Computed values

Q: What does PBEsol give for Pd13Be11Zn2 [Cmmm]?
A: The bulk elastic modulus is 184 GPa.

Task: estimate the r2SCAN result for a RhTcV6(114) slab [I4/mmm].
Answer: work function Φ 4.69 eV